{"compound": "RhCoBi2O6", "space_group": "#14", "method": "r2SCAN+U", "Co magnetic moment [Bohr magnetons]": 2.55, "Rh magnetic moment [Bohr magnetons]": -0.30}
{"compound": "Pu3CaRb4O12", "space_group": "#229", "method": "r2SCAN", "Pu magnetic moment [Bohr magnetons]": 1.97}
{"compound": "SrY2In2", "space_group": "P4/mbm", "method": "r2SCAN", "Sr magnetic moment [Bohr magnetons]": 0.13, "Y magnetic moment [Bohr magnetons]": 0.19}
{"compound": "CuIrF6", "space_group": "C2/c", "method": "r2SCAN", "Cu magnetic moment [Bohr magnetons]": 0.74, "Ir magnetic moment [Bohr magnetons]": 0.54}
{"compound": "PuPaNa2Te4", "space_group": "#10", "method": "r2SCAN+rVV10", "Pa magnetic moment [Bohr magnetons]": 1.34, "Pu magnetic moment [Bohr magnetons]": 5.24}
{"compound": "PdTi6Ge", "space_group": "#200", "method": "r2SCAN", "Ti magnetic moment [Bohr magnetons]": 0.06}
{"compound": "BaAuVTe3", "space_group": "P21/m", "method": "r2SCAN+rVV10", "V magnetic moment [Bohr magnetons]": 2.29}
{"compound": "ScFe5Al7", "space_group": "Imm2", "method": "r2SCAN", "Sc magnetic moment [Bohr magnetons]": -0.18}
{"compound": "KCoRhF6", "space_group": "P312", "method": "r2SCAN+U", "Co magnetic moment [Bohr magnetons]": 2.65}
{"compound": "RhCrCe2P2O2", "space_group": "#115", "method": "r2SCAN", "Cr magnetic moment [Bohr magnetons]": 2.39, "Rh magnetic moment [Bohr magnetons]": -0.23, "P magnetic moment [Bohr magnetons]": -0.12}
{"compound": "CsBaCrF6", "space_group": "Imma", "method": "r2SCAN+U", "Cr magnetic moment [Bohr magnetons]": 2.39}
{"compound": "RhCo4Nb", "space_group": "#216", "method": "r2SCAN", "Nb magnetic moment [Bohr magnetons]": -0.41, "Co magnetic moment [Bohr magnetons]": 1.92, "Rh magnetic moment [Bohr magnetons]": 0.58}
{"compound": "Zr4Mg5Sc4", "space_group": "#87", "method": "r2SCAN", "Sc magnetic moment [Bohr magnetons]": 0.44, "Zr magnetic moment [Bohr magnetons]": 0.05}
{"compound": "RhZn3Tl2F12", "space_group": "#12", "method": "r2SCAN", "Rh magnetic moment [Bohr magnetons]": 0.57}
{"compound": "LaCo4Ga8", "space_group": "I4/mmm", "method": "r2SCAN", "Co magnetic moment [Bohr magnetons]": 1.47}
{"compound": "Sr2Mn2CuAs2O2", "space_group": "I-4m2", "method": "r2SCAN", "As magnetic moment [Bohr magnetons]": 0.06, "O magnetic moment [Bohr magnetons]": 0.05}
{"compound": "MnFrP4O12", "space_group": "#4", "method": "r2SCAN+U", "Mn magnetic moment [Bohr magnetons]": 3.36}
{"compound": "RhRu2NpB2", "space_group": "#65", "method": "r2SCAN", "Np magnetic moment [Bohr magnetons]": 3.49, "Ru magnetic moment [Bohr magnetons]": -0.21}
{"compound": "Ti3Am2K2O10", "space_group": "#42", "method": "r2SCAN", "Am magnetic moment [Bohr magnetons]": 5.60}
{"compound": "NpPb2SrO6", "space_group": "#146", "method": "r2SCAN", "Np magnetic moment [Bohr magnetons]": 1.03}
{"compound": "AgRuBrCl6", "space_group": "P1", "method": "r2SCAN+rVV10", "Ag magnetic moment [Bohr magnetons]": 0.10, "Ru magnetic moment [Bohr magnetons]": 1.13}
{"compound": "Zn2EuPN4", "space_group": "#121", "method": "r2SCAN", "Eu magnetic moment [Bohr magnetons]": 6.24}
{"compound": "HfNbNi14", "space_group": "P4/mmm", "method": "r2SCAN", "Hf magnetic moment [Bohr magnetons]": -0.06, "Nb magnetic moment [Bohr magnetons]": -0.10}
{"compound": "PaH2P2O6", "space_group": "#164", "method": "r2SCAN+rVV10", "Pa magnetic moment [Bohr magnetons]": 0.80}
{"compound": "Co4Ca3P4", "space_group": "#217", "method": "r2SCAN", "Co magnetic moment [Bohr magnetons]": 0.56}
{"compound": "PuZnCsSe3", "space_group": "#63", "method": "r2SCAN+rVV10", "Pu magnetic moment [Bohr magnetons]": 4.83}
{"compound": "PtK2CsO2", "space_group": "#58", "method": "r2SCAN+rVV10", "Pt magnetic moment [Bohr magnetons]": 0.40, "O magnetic moment [Bohr magnetons]": 0.21}
{"compound": "NbCeBa2O6", "space_group": "#87", "method": "r2SCAN+U", "Ce magnetic moment [Bohr magnetons]": 0.93}
{"compound": "CsZnPuTe3", "space_group": "Cmcm", "method": "r2SCAN+rVV10", "Pu magnetic moment [Bohr magnetons]": 4.97}
{"compound": "Cu2FeO4", "space_group": "I41/amd", "method": "r2SCAN+U", "Cu magnetic moment [Bohr magnetons]": -0.29, "Fe magnetic moment [Bohr magnetons]": 3.72, "O magnetic moment [Bohr magnetons]": 0.09}
{"compound": "MnNpO6H2", "space_group": "#2", "method": "r2SCAN", "Mn magnetic moment [Bohr magnetons]": 3.13, "Np magnetic moment [Bohr magnetons]": 0.34}
{"compound": "InPt6Mo", "space_group": "#123", "method": "r2SCAN", "Mo magnetic moment [Bohr magnetons]": 0.87}